Q: What does r2SCAN meta-GGA give for oxygen vacancy near the a-Al2O3/a-SiO2 interface (at a depth of 4.5 Å in amorphous SiO2 from interface 2, 2-fold coordinated by Si) (remark: one site in one model; shallow levels aren't counted)?
A: The stable charge with the Fermi level at the VBM of amorphous Al2O3 is 2 e and the stable charge with the Fermi level at the CBM of amorphous Al2O3 is 0.00 e.